Simulation summary

Within r2SCAN, Ac₂Po₃S₂ (Cmcm, No. 63) is found to have a bulk modulus B of 39 GPa.

SnKSb (P6₃mc, No. 186) was studied in r2SCAN, where its bulk modulus B equals 24 GPa.

Sc₂Zn₄AgNaO₈ (P-3m1, No. 164) was studied in r2SCAN, where its bulk modulus B equals 134 GPa.

Within r2SCAN, lithium magnesium orthosilicate (I-4, No. 82) is found to have a bulk modulus B of 95 GPa.

Zn₃Cu₂O₅ (I-4m2, No. 119) was studied in r2SCAN+U, where its bulk modulus B equals 152 GPa.

Hf2B2C (R-3m) was studied in r2SCAN, where its bulk modulus B equals 247 GPa.

AlNb₃Mg₂B₁₂ (P6/mmm, No. 191) was studied in r2SCAN, where its bulk modulus B equals 210 GPa.

Within r2SCAN+rVV10, hafnium tungstate (Cmmm, No. 65) is found to have a bulk modulus B of 173 GPa. Experimentally, HfW2O8 (α, P213) has a bulk modulus of 69 GPa (298 K).

Sc₂OS (P-3m1, No. 164) was studied in r2SCAN, where its bulk modulus B equals 110 GPa.

PdCu₂Te₃ (P6₃/mmc, No. 194) was studied in r2SCAN, where its bulk modulus B equals 86 GPa.

AuBiTe (C2/c, No. 15) was studied in r2SCAN+rVV10, where its bulk modulus B equals 40 GPa.

Within r2SCAN+U, MnCoRbO₄ (P2₁/m, No. 11) is found to have a bulk modulus B of 94 GPa.

copper(I) selenide (P42₁2, No. 90) was studied in r2SCAN+rVV10, where its bulk modulus B equals 36 GPa.

Within r2SCAN, Nb₂TiCaBa₄O₁₂ (Fd-3m, No. 227) is found to have a bulk modulus B of 142 GPa.

AuSr₂Si₃ (Pmma, No. 51) was studied in r2SCAN, where its bulk modulus B equals 70 GPa.

Ti₂Mg₁₅O₁₄NF₄ (Pm, No. 6) was studied in r2SCAN, where its bulk modulus B equals 136 GPa.